First-principles data

[r2SCAN+rVV10] (100) SrTe3Zr surface (Pnma, No. 62) (remark: perhaps lowered by a distortion): surface energy per unit area = 0.5 J m⁻²
[r²SCAN] Ba2Ca2O11P2Se (P21/c, No. 14): formation energy from the elements = -2.8 eV atom⁻¹